First-principles data

Task: estimate the r2SCAN meta-GGA result for Pd<sub>2</sub>AuSn intermetallic [P4/mmm].
Answer: elastic stiffness coefficient c<sub>13</sub> 142.0 GPa, elastic stiffness coefficient c<sub>33</sub> 181.3 GPa, elastic stiffness coefficient c<sub>44</sub> 45.92 GPa, polycrystalline Poisson's ratio ν (Hill average) 0.397, longitudinal sound velocity v<sub>l</sub> (polycrystalline) 3.915 km s⁻¹ and polycrystalline shear wave velocity 1.616 km s⁻¹

Task: estimate the DFT (PBEsol) result for EuNi<sub>2</sub>Ga intermetallic [P6<sub>3</sub>/mmc].
Answer: elastic stiffness coefficient c<sub>13</sub> 28.66 GPa, elastic stiffness coefficient c<sub>33</sub> 91.97 GPa, elastic stiffness coefficient c<sub>44</sub> 22.46 GPa, largest local magnetic moment (spin contribution) 6.644 Bohr magnetons, polycrystalline Poisson's ratio ν (Hill average) 0.284 and longitudinal sound velocity v<sub>l</sub> (polycrystalline) 3.890 km s⁻¹

Q: What does DFT (PBEsol) give for TiTaNb intermetallic [P3m1]?
A: The elastic stiffness coefficient c<sub>13</sub> is 121.1 GPa, the elastic stiffness coefficient c<sub>33</sub> is 267.4 GPa, the elastic stiffness coefficient c<sub>44</sub> is 48.90 GPa, the polycrystalline Poisson's ratio ν (Hill average) is 0.365, the longitudinal sound velocity v<sub>l</sub> (polycrystalline) is 4.747 km s⁻¹ and the polycrystalline shear wave velocity is 2.186 km s⁻¹.

Q: What does r2SCAN meta-GGA give for Sc<sub>2</sub>SbS [R-3m]?
A: The elastic stiffness coefficient c<sub>13</sub> is 60.92 GPa, the elastic stiffness coefficient c<sub>33</sub> is 143.5 GPa, the elastic stiffness coefficient c<sub>44</sub> is 69.91 GPa, the polycrystalline Poisson's ratio ν (Hill average) is 0.238, the longitudinal sound velocity v<sub>l</sub> (polycrystalline) is 5.702 km s⁻¹ and the polycrystalline shear wave velocity is 3.345 km s⁻¹.

Q: What does DFT (PBEsol) give for LiAg<sub>2</sub>NbSe<sub>4</sub> (lithium silver niobium selenide) [P-42m]?
A: The elastic stiffness coefficient c<sub>13</sub> is 4.33 GPa, the elastic stiffness coefficient c<sub>33</sub> is 27.89 GPa, the elastic stiffness coefficient c<sub>44</sub> is 3.08 GPa and the polycrystalline Poisson's ratio ν (Hill average) is 0.304.

Q: What does r²SCAN+D3(BJ) give for HT-CuCN [R3m] (on the lattice of AgCN)?
A: The elastic stiffness coefficient c<sub>13</sub> is -3.98 GPa, the elastic stiffness coefficient c<sub>33</sub> is 122.4 GPa, the elastic stiffness coefficient c<sub>44</sub> is 14.48 GPa and the polycrystalline Poisson's ratio ν (Hill average) is 0.010.

Task: estimate the DFT (PBEsol) result for KAlBiH (potassium aluminum bismuth hydride) [P3m1].
Answer: elastic stiffness coefficient c<sub>13</sub> 10.85 GPa, elastic stiffness coefficient c<sub>33</sub> 25.02 GPa, elastic stiffness coefficient c<sub>44</sub> 13.17 GPa, polycrystalline Poisson's ratio ν (Hill average) 0.234, longitudinal sound velocity v<sub>l</sub> (polycrystalline) 3.162 km s⁻¹ and polycrystalline shear wave velocity 1.863 km s⁻¹

Task: estimate the DFT (PBEsol) result for Hf<sub>2</sub>MoIn intermetallic [P4/mmm].
Answer: elastic stiffness coefficient c<sub>13</sub> 106.0 GPa, elastic stiffness coefficient c<sub>33</sub> 157.3 GPa, elastic stiffness coefficient c<sub>44</sub> 69.64 GPa, polycrystalline Poisson's ratio ν (Hill average) 0.309, longitudinal sound velocity v<sub>l</sub> (polycrystalline) 4.201 km s⁻¹ and polycrystalline shear wave velocity 2.208 km s⁻¹

Task: estimate the DFT (PBEsol) result for MnSiN2 [P63/mmc] (remark: not the ground state).
Answer: elastic stiffness coefficient c<sub>13</sub> 172.2 GPa, elastic stiffness coefficient c<sub>33</sub> 744.7 GPa, elastic stiffness coefficient c<sub>44</sub> 127.6 GPa, largest local magnetic moment (spin contribution) 2.234 Bohr magnetons, polycrystalline Poisson's ratio ν (Hill average) 0.245 and longitudinal sound velocity v<sub>l</sub> (polycrystalline) 8.744 km s⁻¹

Task: estimate the DFT (PBEsol) result for Zr<sub>3</sub>Pt<sub>4</sub>As<sub>4</sub> (zirconium platinum arsenide) [I-42m].
Answer: elastic stiffness coefficient c<sub>13</sub> 106.8 GPa, elastic stiffness coefficient c<sub>33</sub> 168.0 GPa, elastic stiffness coefficient c<sub>44</sub> 51.61 GPa, polycrystalline Poisson's ratio ν (Hill average) 0.350, longitudinal sound velocity v<sub>l</sub> (polycrystalline) 4.291 km s⁻¹ and polycrystalline shear wave velocity 2.061 km s⁻¹

Q: What does optB88-vdW give for Sc2AuTl [P4/mmm]?
A: The elastic stiffness coefficient c<sub>13</sub> is 72.82 GPa, the elastic stiffness coefficient c<sub>33</sub> is 98.79 GPa, the elastic stiffness coefficient c<sub>44</sub> is 41.57 GPa, the polycrystalline Poisson's ratio ν (Hill average) is 0.340, the longitudinal sound velocity v<sub>l</sub> (polycrystalline) is 3.591 km s⁻¹ and the polycrystalline shear wave velocity is 1.770 km s⁻¹.

Task: estimate the r2SCAN meta-GGA result for Ba<sub>5</sub>Bi<sub>2</sub>OTe [P4/mmm].
Answer: elastic stiffness coefficient c<sub>13</sub> 17.38 GPa, elastic stiffness coefficient c<sub>33</sub> 58.77 GPa, elastic stiffness coefficient c<sub>44</sub> 15.17 GPa, polycrystalline Poisson's ratio ν (Hill average) 0.254, longitudinal sound velocity v<sub>l</sub> (polycrystalline) 3.177 km s⁻¹ and polycrystalline shear wave velocity 1.825 km s⁻¹

Q: What does r2SCAN meta-GGA give for RbMgP (rubidium magnesium phosphide) [P4/nmm]?
A: The elastic stiffness coefficient c<sub>13</sub> is 16.10 GPa, the elastic stiffness coefficient c<sub>33</sub> is 37.17 GPa, the elastic stiffness coefficient c<sub>44</sub> is 13.00 GPa, the polycrystalline Poisson's ratio ν (Hill average) is 0.222, the longitudinal sound velocity v<sub>l</sub> (polycrystalline) is 4.360 km s⁻¹ and the polycrystalline shear wave velocity is 2.607 km s⁻¹.

Q: What does DFT (PBEsol) give for Cr3AlN2 [P63/mmc]?
A: The elastic stiffness coefficient c<sub>13</sub> is 153.4 GPa, the elastic stiffness coefficient c<sub>33</sub> is 396.7 GPa, the elastic stiffness coefficient c<sub>44</sub> is 118.3 GPa, the largest local magnetic moment (spin contribution) is 1.918 Bohr magnetons, the polycrystalline Poisson's ratio ν (Hill average) is 0.299 and the longitudinal sound velocity v<sub>l</sub> (polycrystalline) is 7.788 km s⁻¹.

Q: What does DFT (PBEsol) give for K<sub>2</sub>TiWN<sub>4</sub> (potassium titanium tungsten nitride) [I-4]?
A: The elastic stiffness coefficient c<sub>13</sub> is 42.75 GPa, the elastic stiffness coefficient c<sub>33</sub> is 76.37 GPa, the elastic stiffness coefficient c<sub>44</sub> is 25.35 GPa, the polycrystalline Poisson's ratio ν (Hill average) is 0.296, the longitudinal sound velocity v<sub>l</sub> (polycrystalline) is 4.647 km s⁻¹ and the polycrystalline shear wave velocity is 2.503 km s⁻¹.

Q: What does HSE06 hybrid DFT give for Rb<sub>4</sub>CdAs<sub>2</sub> (rubidium cadmium arsenide) [R-3m]?
A: The elastic stiffness coefficient c<sub>13</sub> is 6.33 GPa, the elastic stiffness coefficient c<sub>33</sub> is 32.81 GPa, the elastic stiffness coefficient c<sub>44</sub> is 4.24 GPa, the polycrystalline Poisson's ratio ν (Hill average) is 0.293, the longitudinal sound velocity v<sub>l</sub> (polycrystalline) is 2.612 km s⁻¹ and the polycrystalline shear wave velocity is 1.412 km s⁻¹.

Task: estimate the r2SCAN meta-GGA result for Mg<sub>5</sub>CrNi<sub>2</sub>O<sub>8</sub> (magnesium chromium nickel oxide) [P4/mmm].
Answer: elastic stiffness coefficient c<sub>13</sub> 109.4 GPa, elastic stiffness coefficient c<sub>33</sub> 346.6 GPa, elastic stiffness coefficient c<sub>44</sub> 119.2 GPa, polycrystalline Poisson's ratio ν (Hill average) 0.261, longitudinal sound velocity v<sub>l</sub> (polycrystalline) 8.276 km s⁻¹ and polycrystalline shear wave velocity 4.710 km s⁻¹

Q: What does DFT (PBEsol) give for La<sub>2</sub>GaTe (lanthanum gallium telluride) [R-3m]?
A: The elastic stiffness coefficient c<sub>13</sub> is 47.89 GPa, the elastic stiffness coefficient c<sub>33</sub> is 82.47 GPa, the elastic stiffness coefficient c<sub>44</sub> is 45.91 GPa, the polycrystalline Poisson's ratio ν (Hill average) is 0.326, the longitudinal sound velocity v<sub>l</sub> (polycrystalline) is 3.650 km s⁻¹ and the polycrystalline shear wave velocity is 1.856 km s⁻¹.

Task: estimate the AM05 result for Cd<sub>2</sub>ZnSe<sub>2</sub>Te [I-4m2].
Answer: elastic stiffness coefficient c<sub>13</sub> 43.62 GPa, elastic stiffness coefficient c<sub>33</sub> 61.87 GPa, elastic stiffness coefficient c<sub>44</sub> 17.54 GPa, polycrystalline Poisson's ratio ν (Hill average) 0.366, longitudinal sound velocity v<sub>l</sub> (polycrystalline) 3.513 km s⁻¹ and polycrystalline shear wave velocity 1.613 km s⁻¹

Q: What does HSE06 hybrid DFT give for AlPd<sub>2</sub>Cu intermetallic [P4/mmm]?
A: The elastic stiffness coefficient c<sub>13</sub> is 145.5 GPa, the elastic stiffness coefficient c<sub>33</sub> is 195.9 GPa, the elastic stiffness coefficient c<sub>44</sub> is 93.47 GPa, the polycrystalline Poisson's ratio ν (Hill average) is 0.327, the longitudinal sound velocity v<sub>l</sub> (polycrystalline) is 5.179 km s⁻¹ and the polycrystalline shear wave velocity is 2.628 km s⁻¹.

Task: estimate the HSE06 hybrid DFT result for Pd2CuSn [P4/mmm].
Answer: elastic stiffness coefficient c<sub>13</sub> 136.7 GPa, elastic stiffness coefficient c<sub>33</sub> 193.8 GPa, elastic stiffness coefficient c<sub>44</sub> 62.52 GPa, polycrystalline Poisson's ratio ν (Hill average) 0.360, longitudinal sound velocity v<sub>l</sub> (polycrystalline) 4.437 km s⁻¹ and polycrystalline shear wave velocity 2.075 km s⁻¹

Task: estimate the DFT-LDA result for MgSc<sub>2</sub>Ru intermetallic [P4/mmm].
Answer: elastic stiffness coefficient c<sub>13</sub> 59.60 GPa, elastic stiffness coefficient c<sub>33</sub> 70.80 GPa, elastic stiffness coefficient c<sub>44</sub> 52.63 GPa, polycrystalline Poisson's ratio ν (Hill average) 0.284, longitudinal sound velocity v<sub>l</sub> (polycrystalline) 5.280 km s⁻¹ and polycrystalline shear wave velocity 2.902 km s⁻¹

Task: estimate the r2SCAN meta-GGA result for Fe3Ni [R-3m].
Answer: elastic stiffness coefficient c<sub>13</sub> 90.40 GPa, elastic stiffness coefficient c<sub>33</sub> 363.2 GPa, elastic stiffness coefficient c<sub>44</sub> 73.43 GPa, largest local magnetic moment (spin contribution) 2.791 Bohr magnetons, polycrystalline Poisson's ratio ν (Hill average) 0.302 and longitudinal sound velocity v<sub>l</sub> (polycrystalline) 6.070 km s⁻¹

Q: What does r2SCAN meta-GGA give for MoCr2AlC2 [P63/mmc]?
A: The elastic stiffness coefficient c<sub>13</sub> is 79.92 GPa, the elastic stiffness coefficient c<sub>33</sub> is 300.8 GPa, the elastic stiffness coefficient c<sub>44</sub> is 109.0 GPa, the largest local magnetic moment (spin contribution) is 1.936 Bohr magnetons, the polycrystalline Poisson's ratio ν (Hill average) is 0.220 and the longitudinal sound velocity v<sub>l</sub> (polycrystalline) is 7.201 km s⁻¹.

Task: estimate the DFT (PBEsol) result for MgTiGa<sub>2</sub> intermetallic [P4/mmm].
Answer: elastic stiffness coefficient c<sub>13</sub> 59.70 GPa, elastic stiffness coefficient c<sub>33</sub> 177.4 GPa, elastic stiffness coefficient c<sub>44</sub> 69.10 GPa, polycrystalline Poisson's ratio ν (Hill average) 0.211, longitudinal sound velocity v<sub>l</sub> (polycrystalline) 5.742 km s⁻¹ and polycrystalline shear wave velocity 3.476 km s⁻¹

Task: estimate the rev-vdW-DF2 result for ZrTe<sub>2</sub> (zirconium telluride) [R-3m].
Answer: elastic stiffness coefficient c<sub>13</sub> 10.60 GPa, elastic stiffness coefficient c<sub>33</sub> 34.81 GPa, elastic stiffness coefficient c<sub>44</sub> 4.46 GPa and polycrystalline Poisson's ratio ν (Hill average) 0.293

Q: What does DFT (PBEsol) give for CaSrSTe [R3m]?
A: The elastic stiffness coefficient c<sub>13</sub> is 31.40 GPa, the elastic stiffness coefficient c<sub>33</sub> is 76.17 GPa, the elastic stiffness coefficient c<sub>44</sub> is 37.30 GPa, the polycrystalline Poisson's ratio ν (Hill average) is 0.239, the longitudinal sound velocity v<sub>l</sub> (polycrystalline) is 4.512 km s⁻¹ and the polycrystalline shear wave velocity is 2.641 km s⁻¹.

Task: estimate the DFT (PBEsol) result for CaCuFeP<sub>2</sub> (calcium copper iron phosphide) [I-4m2] (remark: not the ground state).
Answer: elastic stiffness coefficient c<sub>13</sub> 65.70 GPa, elastic stiffness coefficient c<sub>33</sub> 168.4 GPa, elastic stiffness coefficient c<sub>44</sub> 89.67 GPa, largest local magnetic moment (spin contribution) 1.466 Bohr magnetons, polycrystalline Poisson's ratio ν (Hill average) 0.210 and longitudinal sound velocity v<sub>l</sub> (polycrystalline) 6.375 km s⁻¹

Task: estimate the r2SCAN meta-GGA result for MgTi<sub>4</sub>Ag<sub>2</sub>Zn intermetallic [R-3m].
Answer: elastic stiffness coefficient c<sub>13</sub> 43.80 GPa, elastic stiffness coefficient c<sub>33</sub> 208.2 GPa, elastic stiffness coefficient c<sub>44</sub> 13.84 GPa, largest local magnetic moment (spin contribution) 1.110 Bohr magnetons, polycrystalline Poisson's ratio ν (Hill average) 0.382 and longitudinal sound velocity v<sub>l</sub> (polycrystalline) 4.821 km s⁻¹

Q: What does DFT (PBEsol) give for CoPtNi<sub>2</sub>Cu<sub>4</sub> intermetallic [I4mm]?
A: The elastic stiffness coefficient c<sub>13</sub> is 178.6 GPa, the elastic stiffness coefficient c<sub>33</sub> is 239.9 GPa, the elastic stiffness coefficient c<sub>44</sub> is 108.3 GPa, the largest local magnetic moment (spin contribution) is 1.699 Bohr magnetons, the polycrystalline Poisson's ratio ν (Hill average) is 0.349 and the longitudinal sound velocity v<sub>l</sub> (polycrystalline) is 5.105 km s⁻¹.

Task: estimate the r2SCAN meta-GGA result for CaCoPtSi<sub>2</sub> (calcium cobalt platinum silicide) [I-4m2].
Answer: elastic stiffness coefficient c<sub>13</sub> 84.20 GPa, elastic stiffness coefficient c<sub>33</sub> 211.9 GPa, elastic stiffness coefficient c<sub>44</sub> 77.65 GPa, largest local magnetic moment (spin contribution) 1.012 Bohr magnetons, polycrystalline Poisson's ratio ν (Hill average) 0.255 and longitudinal sound velocity v<sub>l</sub> (polycrystalline) 5.408 km s⁻¹

Q: What does r2SCAN meta-GGA give for MoWC<sub>2</sub> (molybdenum tungsten carbide) [P-6m2] (keeping the NbMoC<sub>2</sub> lattice)?
A: The elastic stiffness coefficient c<sub>13</sub> is 117.9 GPa, the elastic stiffness coefficient c<sub>33</sub> is 833.7 GPa, the elastic stiffness coefficient c<sub>44</sub> is 245.6 GPa, the polycrystalline Poisson's ratio ν (Hill average) is 0.187, the longitudinal sound velocity v<sub>l</sub> (polycrystalline) is 7.382 km s⁻¹ and the polycrystalline shear wave velocity is 4.581 km s⁻¹.